DFT results

- bare TiN(100) surface, surface Ti atom (bonded to 6 N; 2.2 Å below the surface's top heavy atom; one of 13 alike): r2SCAN on r2SCAN+rVV10 geometries Bader atomic charge q(Ti) in the electronic ground state 1.75 e, Bader charge of Ti with the core hole (hole charge included) 1.37 e